{"compound": "Zr2SrBaO6", "space_group": "P4/mmm", "system": "under an applied pressure of 3 GPa", "method": "PET-MAD-S 1.6 (machine-learned potential)", "mean atomic volume [Å^3/atom]": 14.3}
{"compound": "Al4Sb3P", "space_group": "P-43m", "system": "-1% (001) biaxial strain", "method": "HSE06@PBE", "theoretical minimum vertical band gap [eV]": 1.450}
{"compound": "B2 AuLi", "method": "PBEsol", "density of states within about 0.2 eV of the Fermi energy [states/eV per atom]": 0.251, "average electron speed at the Fermi level [10⁵ m/s]": 8.818, "total-energy difference E − E_P2/m [meV per atom]": -87.72}
{"compound": "Y2GaN3", "space_group": "P3m1", "method": "MACE-MPA-0 (machine-learned potential)", "lowest zone-centre optic mode frequency (negative when imaginary) [cm⁻¹]": 59.66}
{"compound": "Al2In2PAs3", "space_group": "Cm", "system": "uniaxial strain ε = -2.4% along [010]", "method": "GLLB-SC", "theoretical E_gap [eV]": 1.63}
{"compound": "W4BTe", "space_group": "I-4m2", "method": "PET-MAD-S 1.6 (machine-learned potential)", "remark": "without LO-TO splitting", "maximum zone-center phonon frequency (no LO-TO splitting) [cm⁻¹]": 261}
{"compound": "ZnCd2SnO4", "space_group": "P3m1", "method": "PBEsol", "mean atomic volume [Å^3/atom]": 15.7}
{"compound": "ZnHgSe2", "space_group": "P-3m1", "method": "rev-vdW-DF2", "theoretical E_gap [eV]": 0.25}
{"compound": "Cd2SeTe", "space_group": "P3m1", "system": "-1.5% (11-20) biaxial strain, out-of-plane dimension fixed", "method": "PET-MAD-S 1.6 (machine-learned potential)", "remark": "without LO-TO splitting", "maximum zone-center phonon frequency (no LO-TO splitting) [cm⁻¹]": 178}
{"compound": "thortveitite-type In2Si2O7", "system": "at the lattice parameters of In2Ge2O7", "method": "PBE0@PBE", "theoretical E_gap [eV]": 4.40}
{"compound": "MoTiN2", "space_group": "P3m1", "method": "PBEsol", "density of states within about 0.4 eV of the Fermi energy [states/eV per atom]": 0.485, "spin polarisation near the Fermi level [%]": 3.97, "highest spin magnetic moment among all atomic sites [Bohr magnetons]": 0.514}
{"compound": "TiTaCo2Al8", "space_group": "Imm2", "system": "+2% biaxial strain in the (001) plane", "method": "PET-OMat-S (machine-learned potential)", "strain energy Es [meV per atom]": 8.195, "avg. in-plane stress (+ = tension) [GPa]": 4.204}
{"compound": "ReWSSe3", "space_group": "P3m1", "method": "MS2", "remark": "doubtful: it includes the strain energy of another functional's geometry", "formation energy [eV/atom]": -0.35}
{"compound": "Mg6SSe5", "space_group": "P3m1", "method": "PBEsol", "GH [GPa]": 14.91, "isotropic Young's modulus in the Voigt–Reuss–Hill (VRH) scheme [GPa]": 40.60, "C11 [GPa]": 70.81, "C12 [GPa]": 41.71, "C13 [GPa]": 36.45}
{"compound": "delta′-NbN", "space_group": "P63/mmc", "system": "+1% (0001) biaxial strain, out-of-plane dimension fixed", "method": "PET-OMat-S (machine-learned potential)", "lowest zone-centre optic mode frequency (negative when imaginary) [cm⁻¹]": 173.2}
{"compound": "Cu2NCl", "space_group": "C2", "method": "PBE", "density of states within about 0.2 eV of the Fermi energy [states/eV per atom]": 0.415, "average electron speed at the Fermi level [10⁵ m/s]": 3.694}